DFT results

PBEsol+DMFT predicts that NbO4V (space group Cmm2) has a long-time d-shell moment in the paramagnet (maximum over sites) of 1.919 μ_B and a maximum instantaneous local moment of a d shell of 2.162 μ_B.
r2SCAN+SOC predicts that the (0 0 1) surface of Bi4Ti (space group C2/c) (4.5 Å film) (remark: doubtful: it includes the strain energy of another functional's geometry) has a surface energy of 0.43 J/m².
r²SCAN gives BeHg3S4 (space group I-42m) a volume of 22.4 Å³ per atom.
HSE gives the (110) surface of FeCuO (space group P4/nmm) (8.0 Å film) (remark: not the ground state) a vacuum work function of 4.02 eV.
GGA-PBEsol predicts that a sheet of Ge2STe has a lattice parameter a of 3.962 Å, a b-axis length of 4.220 Å, an average nearest-neighbour interatomic distance of 2.500 Å, a vertical height h between the lowest and highest atoms of 2.694 Å and an avg. distance from S to its 3 NNs of 2.482 Å.
HSE gives a neutral Rb-on-K antisite in RbKSn2Bi2 (space group P3m1, trigonal) (24-site supercell) a calculated electronic gap between occupied and empty levels of 0.176 eV.
r²SCAN gives a neutral Co_Ru center (site 3 of 3) in CoRu3Si4Y2 (space group P-4m2) (30-atom cell) a DOS near E_F (about ±0.4 eV) of 0.421 states/eV per atom.
r2SCAN+rVV10 gives the (010) surface of Cd2HgTe3 (space group Cmc21) (11.9 Å film) a calculated band-gap energy of 1.30 eV.
SevenNet-0 (machine-learned potential) gives the (0 0 1) surface of BaGe6Ir4 (space group I-42m) (13.4 Å film) a surface energy of 0.65 J/m².
vdW-DF3-opt1 predicts that the (001) surface of Hf2ZnC (space group Cmcm) (8.9 Å film) has a DOS near E_F (about ±0.2 eV) of 0.541 states/eV per atom.
r²SCAN gives a neutral V_Al center in AlCaGePt2 (space group P4/nmm) (30-atom cell, from the pure elements) a formation energy E_f of 2.46 eV.
r2SCAN-L predicts that Co2CuNb (space group Fm-3m) (remark: doubtful: it includes the strain energy of another functional's geometry) has a formation enthalpy of -0.03 eV/atom.